We ran r2SCAN on an In atom (bonded to 5 O; 3.67 Å from the defect) at interstitial H (charge -1; as H on metal; nearest metals In at 1.9 Å, In at 2.0 Å, In at 3.6 Å, In at 3.7 Å and In at 3.7 Å) in amorphous InGaZnO4 with a low mass density of 5.53 g cm⁻³ (remark: such values missed their lab check, which had only other elements; a learned potential made the glass; usually not the lowest form at this charge) and found that its C_Q (e²qQ/h) of ¹¹⁵In is -138 MHz and its quadrupolar asymmetry is 0.87.

When bixbyite-type Y2O3(111) with 4.6 HF per nm² adsorbed on the clean surface (A = 1.94 nm² per surface cell) is calculated with r2SCAN+rVV10 (remark: a rebuilt layer, which a real surface needn't reach), the number of broken back bonds per cell is 1.

We ran ωB97M-V//ωB97X-D3(BJ) on the gas-phase dissociation IrCp(CO)(OH2)⁺ → IrCp(OH2) + CO⁺ (remark: not checked against measurements; a ground state's spin is unsure) and found that its 0 K dissociation energy is 10.74 eV.

When a vacancy on the O sublattice of α-Ga2O3 in R-3c, rhombohedral (neutral charge state) is calculated with r2SCAN (remark: a lower structure may have been missed; this charge state may not be the stable one), the shortest vacancy–Ga distance is 1.62 Å, the separation between the vacant lattice site and the 2nd closest neighboring gallium atom is 1.64 Å and the distance from the vacancy site to the 3rd–4th closest Ga atoms is 2.19 Å.

When the band of the Hf-O stretch of OH bonded to Hf (one mode per cell) at the reacting site after the step Hf-O-H* + SiH3(NiPr2) → Hf-O-SiH3* + HNiPr2 (earlier: HfCl4 binds at O-H and loses Cl as HCl, then H2O replaces the grafted group's Cl with OH, releasing HCl (three times)) on α-cristobalite SiO2(101) with 4.9 single silanols per nm² (1.6 nm² cell) is calculated with r2SCAN+rVV10 (remark: not checked against measurements; the product may have lower forms; less sure, as it couples to atoms that were held), the out-of-plane IR intensity per cell is 1.3 km/mol.

When the H3O⁺-assisted aqueous reaction of HF with the low-k SiOCH model cluster Si(CH3)(OH)2-OSiH3 that breaks the Si–O bond (3 additional explicit water molecules, 1 M preassociated etchant, alternative associative pathway, not the lowest path found) is calculated with r2SCAN-D4/SMD//B3LYP-D4 (remark: this method missed its lab check), the Δ‡G at 25 °C (greatest increase from the reactants or any preceding local minimum) is 62.3 kJ/mol.

When Cl_i in Ir in Fm-3m, cubic is calculated with r2SCAN, the relaxation volume V_rel calculated with a supercell of 216 lattice sites is 23.3 Å3, the shortest defect–Ir distance is 2.07 Å and the Bader charge on the Cl point-defect atom is -0.34 e.

When a C atom (bonded to H and 2 C, and to O of the surface) of intact adsorbed benzaldehyde on (0001) face of ruthenium with 25% of its hcp hollows filled by oxygen in a 2×2 superstructure (surface coverage 0.99 nm⁻²) is calculated with r2SCAN+rVV10 (remark: a bond of the surface opens), the carbon–hydrogen bond length is 1.10 Å, the shortest C–C bond length is 1.51 Å, the upper end of the C–C bond-length range is 1.52 Å, the d(C–O_surf) is 1.45 Å and the height along the surface normal, measured from the adsorbate-free slab's topmost heavy atom is 1.3 Å.

We ran r2SCAN+rVV10 on a C atom (bonded to 3 C) of intact adsorbed benzaldehyde on hydroxylated monoclinic HfO2 (-111) facet with 2.3 terminal OH and 2.3 μ-OH groups per nm² (surface coverage 0.76 nm⁻²) and found that its shortest C–C bond length is 1.40 Å, its upper end of the C–C bond-length range is 1.45 Å and its height along the surface normal, measured from the adsorbate-free slab's topmost heavy atom is 1.8 Å.

When CH4* → CH3* + H* on Mo(321) is calculated with optB88-vdW//rev-vdW-DF2 (remark: not checked against measurements), the ΔEr (each adsorbed species calculated separately) is -0.86 eV.

When Al_i in cubic Sc2O3 is calculated with r2SCAN with HSE06 band edges (remark: a lower state may be missing), the zero-phonon line for hole capture in charge state 0 is 4.55 eV, the Franck-Condon shift dFC for capture of a hole by a center of charge 0 is 0.86 eV, the average vibrational quantum for hole capture by a center of charge 0 is 63 meV, the lower-bound estimate of the Huang–Rhys parameter S for hole trapping in charge state 0 is 13.6, the classical nonradiative hole-trapping barrier (defect charge 0 before capture) is 3.98 eV and the photoluminescence linewidth at 300 K for recombination of a valence-band hole with the defect in charge state 0 is 0.60 eV.

We ran r2SCAN on V_O defect in the interface region of a-SiO2 on a-InGaZnO4, interface model 2 (a-InGaZnO4 side, 6.6 Å from interface 1, local coordination 3 Ga + 1 In) (remark: one site in one model; the glass itself may hold the carrier; a nearby site is lower; a lower state of another sort isn't counted; a lower structure may be missing; the same calculation in HSE06 missed its lab check) and found that its +2/0 CTL referenced to the VBM of amorphous InGaZnO4 is 1.39 eV.

When the reaction [C5H7O2]* + Mo(cht)(CO)3 → [C5H7O2]Mo(cht)(CO)2* + CO (Mo(cht)(CO)3 = tricarbonyl(cycloheptatriene)molybdenum) at a full inhibitor layer of acetylacetone (enol) (bound by Hacac → C5H7O2* + ½ H2; 2.7 per nm²) on bare (110) face of tungsten (A = 1.48 nm², P = 10 Pa) is calculated with transition-state theory on rev-vdW-DF2//r2SCAN+rVV10 (remark: not checked against measurements; a spectator ligand has slipped on or left its metal; from a constrained structure, not a true saddle; with estimated vibrations), the log10 of the surface reaction rate constant relative to the adsorbed state, k in s⁻¹, T = 250 °C is -13.4.

When Lu3Ni8Al in P63/mmc, hexagonal (r2SCAN lattice parameters and atomic positions) is calculated with LAK + Boltzmann transport with a constant mean free path (remark: not checked against measurements), the transverse orbital magnetoresistance ratio averaged over three axes for field times mean free path of 100 T nm is 4.5 %, the transverse orbital magnetoresistance ratio averaged over three axes for field times mean free path of 1000 T nm is 83 %, the longitudinal orbital magnetoresistance Δρ/ρ at Bℓ = 100 T nm, averaged over three axes is 2.1 % and the longitudinal orbital magnetoresistance Δρ/ρ at Bℓ = 1000 T nm, averaged over three axes is 25 %.

When a single Cl-for-Si substitution 1.9 Å under the mixed Co–Si termination of CoSi2(110) is calculated with BEEF-vdW on rescaled rev-vdW-DF2 geometries (remark: the same calculation in rev-vdW-DF2 missed its lab check on pure metals), the ΔE for host + HCl(g) → host with Cl replacing one Si + ½ H2(g) + Si(s) is 3.63 eV and the energy change on moving the impurity to this site from an equivalent site 3.8 Å below the surface is 0.30 eV.

When a Hf atom (bonded to 6 O at 2.04 to 2.16 Å; 2.9 Å into the amorphous HfO2 from the electrode's outer plane) in a stack of amorphous HfO2 between Pt(111) electrodes is calculated with PBEsol ΔSCF on r2SCAN geometries (remark: atoms' shifts narrowly missed their lab check; one small model of the interface; the stack has a lower, rebuilt form; the oxide's binding energies are probably too high), the shift in Hf 4f core-electron binding energy (CEBE) on going from HfF4 gas (vacuum-level zero) to the solid (Fermi-level zero) is -9.85 eV.

When polar orthorhombic ZrO2 with both Ge substitution (3.12% of cation sites) and uncompensated O-site vacancies (1.56% of O sites) (relaxed lattice parameters and positions (zero stress), one Zr31GeO63 SQS, no configurational averaging) is calculated with r2SCAN+rVV10, the mean Born dynamical charge of Ge is 3.02 e, the mean Born dynamical charge of Zr is 5.38 e and the mean Born dynamical charge of O is -2.69 e.

We ran HSE06 on r2SCAN geometries on an In atom (bonded to 5 O at 2.06 to 2.30 Å) in a-InGaZnO (In:Ga:Zn = 1:1:2) (undefected host, quenched structure no. 6) (remark: such values missed their lab check, which had only other elements; a learned potential made the glass) and found that its C_Q (e²qQ/h) of ¹¹⁵In is -147 MHz.

We ran binary-encounter-Bethe (BEB) theory on Hartree-Fock orbitals with an ωB97M-V threshold on gaseous SnMe3(OCH2CF3) (name: trimethyl(2,2,2-trifluoroethoxo)tin) (remark: not checked against measurements) and found that its electron-impact total ionization cross section (TICS) at 10 eV is 0.0505 Å², its electron-impact total ionization cross section (TICS) at 12 eV is 0.443 Å², its electron-impact total ionization cross section (TICS) at 15 eV is 1.52 Å², its electron-impact total ionization cross section (TICS) at 20 eV is 5.14 Å², its electron-impact total ionization cross section (TICS) at 30 eV is 11.5 Å² and its electron-impact total ionization cross section (TICS) at 50 eV is 17.5 Å².

We ran r2SCAN+rVV10 on a shorted capacitor of wurtzite AlN (0001) between Hf(0001) electrodes (8 cation planes thick, hcp Hf strained to fit the film, single domain, planes counted from the interface that the polarization points away from) (remark: not checked against measurements; an interface reacted) and found that its polar cation–anion offset (out of plane, cation plane no. 7) is 0.59 Å and its polar cation–anion offset (out of plane, cation plane no. 8) is 0.62 Å.

When the gas-phase ion-pair dissociation e⁻ + AlH(CF3) → Al(CF3)⁺ + H⁻ + e⁻ is calculated with PBE0-D3(BJ)//ωB97X-D3(BJ) (remark: not checked against measurements), the thermochemical threshold at 0 K is 9.82 eV.

When the reaction Ti(CH3CH(CH3)O)2* → Ti(CH3CH(CH3)O)* + CH3CH(CH3)O* on Al-terminated γ-TiAl(110) is calculated with rev-vdW-DF2, the r(Ti···O) of the scissile bond in the transition structure is 2.85 Å, the magnitude of the imaginary vibrational wavenumber at the saddle point, slab kept rigid is 106 1/cm, the net Bader charge of the adsorbate at the transition state is -0.46 e and the ΔZPE‡ (forward) is -0.02 eV.

When gaseous GaI (name: gallium monoiodide) is calculated with B2GP-PLYP-D3(BJ)//ωB97X-D3(BJ) (remark: not checked against measurements), the electron affinity E(optimized neutral) − E(optimized anion) is 0.45 eV.

When a-InGaZnO (In:Ga:Zn = 4:2:3) with one O atom replaced by N (site bonds in the undoped host: Ga–O 1.85 Å, Zn–O 1.87 Å, In–O 2.14 Å, EF = E_VBM + Eg, atomic references ½N2 and ½O2) is calculated with HISS (remark: a learned potential made the glass; not checked against measurements, and a related check on crystals missed; a single hole may be bound too weakly; one site in one model), the defect formation energy E^f[X^q] for q = 0 is 4.66 eV.